Simulation summary

formula & space group & case & measured & method & remark & result \\
\hline
NbW6Mo intermetallic & P4/mmm & Ta at the Nb position (Ta_Nb), 1 in 4 & - & HSE06 & - & substitution energy -0.12 eV \\
LaTaO4 (lanthanum tantalate) & Cmc21 & Mo at the La position (Mo_La), 1 in 4 & - & PBEsol+DMFT & - & largest lasting moment of a d shell in the paramagnet 2.782 μB; largest instantaneous moment of a d shell 2.947 μB \\
C40 tantalum digermanide & - & - & - & r²SCAN & - & density of states within about 0.2 eV of the Fermi level 0.343 states/eV per atom \\
anti-ReO3 copper(I) nitride & - & - & optical gap = 1.92 eV (anti-ReO3, UV-vis absorption) & PBEsol+U & - & theoretical widest gap near the Fermi level 0.831 eV; theoretical gap between filled and empty levels 0.831 eV \\
Ta2VFe intermetallic & P4/mmm & - & - & MGGAC & doubtful & density of states within about 0.2 eV of the Fermi level 0.710 states/eV per atom; mean Fermi velocity 4.106 10⁵ m/s; largest spin moment on one atom 1.266 μB \\
sodium aluminum selenide NaAlSe2 & I-42d & - & - & PET-OMAD-S+D3(BJ) (machine-learned potential) & - & formation energy -0.96 eV/atom \\
Sr2H2BrI & P4mm & - & - & PBEsol & - & theoretical widest gap near the Fermi level 3.258 eV; theoretical gap between filled and empty levels 3.258 eV \\
HfZrCS & P-6m2 & neutral vacant S site (Va_S) (next to 6 Zr), 32-atom cell & - & r²SCAN & - & density of states within about 0.4 eV of the Fermi level 0.255 states/eV per atom \\
samarium cobalt antimonide SmCoSb2 & P4/nmm & - & - & PBEsol+SOC & - & net magnetic moment 1.57 μB/atom \\
ScO (scandium monoxide) & R-3m & (11-20) surface plane, 4.9 Å film & - & PBEsol & - & work function 2.95 eV \\
TiAg2Al9 intermetallic & P4/mmm & - & - & SevenNet-l3i5 (machine-learned potential) & - & formation energy -0.11 eV/atom \\
In4Ga3As4Sb3 & Cm & neutral vacant Sb site (Va_Sb) (site 2 of 3), 42-atom cell, from the pure elements & - & r²SCAN & doubtful & formation energy 1.54 eV \\
Y2MnPt3Ga4 intermetallic & P-4m2 & neutral Ga-on-Pt antisite defect (Ga_Pt) (5-fold site), 30-atom cell & - & SOGGA & - & density of states within about 0.4 eV of the Fermi level 0.545 states/eV per atom; spin polarisation near the Fermi level -9.61 %; net spin moment of the cell 7.892 μB; largest spin moment on one atom 2.950 μB \\
Ti2IrNiCu2Al2 & P-4m2 & neutral Ni-on-Cu antisite defect (Ni_Cu) (site 2 of 2), 32-atom cell & - & r2SCAN+rVV10 & - & density of states within about 0.4 eV of the Fermi level 0.553 states/eV per atom \\
Ca3Ta3WN7Cl & R3m & far pair & - & r²SCAN & - & density of states within about 0.4 eV of the Fermi level 0.260 states/eV per atom \\
gallium aluminum phosphide Ga2Al3P5 & I-4m2 & Ge at the P position (Ge_P) (site 1 of 3), 1 in 25 & - & r2SCAN+rVV10 & - & theoretical widest gap near the Fermi level 1.596 eV; theoretical gap between filled and empty levels 0.000 eV \\
fergusonite yttrium niobate & - & Re at the Y position (Re_Y), 1 in 8 & - & BLYP & doubtful: it includes the strain energy of another functional's geometry & substitution energy 10.11 eV \\
Ir2Co & - & (110) film, about 9 Å thick ({100} on the underlying cubic axes), with Fe for the outermost Co & - & r²SCAN & doubtful & work function 5.27 eV \\
BaAgHgGa3 intermetallic & P63/mmc & - & - & r²SCAN & doubtful & energy of mixing from BaAg2Ga3 and BaHg2Ga3 in the P6/mmm structure -0.781 meV/atom \\
SnPb3 & I-42d & - & - & PET-MAD-S 1.6 (machine-learned potential) & doubtful: the cell and its end members may not have kept one structure & energy of mixing from Sn and Pb in the I41/amd structure 3.260 meV/atom \\
barium copper tungsten oxide Ba2CuWO6 & I4/mmm & neutral vacant O site (Va_O) (5-fold site), 30-atom cell & - & r2SCAN+D3(BJ) & - & net spin moment of the cell 1 μB; largest spin moment on one atom 0.400 μB \\
AuGeP2 & I-42d & - & - & TASK & - & density of states within about 0.2 eV of the Fermi level 0.470 states/eV per atom \\
ZrCuAl intermetallic & P31m & neutral Cu-on-Al antisite defect (Cu_Al), 27-atom cell & - & TM & - & density of states within about 0.4 eV of the Fermi level 0.568 states/eV per atom \\
Ir2Rh intermetallic & I41/amd & (001) surface plane, 11.4 Å film & - & TASK & - & density of states within about 0.2 eV of the Fermi level 1.069 states/eV per atom \\